compound, space group, theory, elastic Debye temperature [K]
Al₂Ga₂NPSb₂, "P2, no. 3", MACE-MPA-0 (machine-learned potential), 243.4
NbS₈Ta, "P422, no. 89", SevenNet-l3i5 (machine-learned potential), 312.0
AgCsF₆GaK, "F4̄3m, no. 216", SevenNet-0 (machine-learned potential), 180.4
Ge₂SiSn, "P4̄m2, no. 115", DFT (LDA), 347.4
O₂SeTeZn₄, "P4̄2m, no. 111", MACE-MPA-0 (machine-learned potential), 251.2
Br₆MgPb₂, "P3̄1m, no. 162", DFT (PBEsol), 153.2
Cl₄CsK₃, "R3̄m, no. 166", DFT (PBE), 192.1
Al₉Ta₂Ti, "C2/m, no. 12", SevenNet-0 (machine-learned potential), 287.5
Ba₂OPbSr, "P4/mmm, no. 123", MACE-MPA-0 (machine-learned potential), 205.9
Cl₆CsSnTl, "F4̄3m, no. 216", DFT (LDA), 195.9
As₅In₆P, "Cm, no. 8", GFN1-xTB (tight binding), 173.9
D03 CoFe₃, -, MEAM (force field), 462.4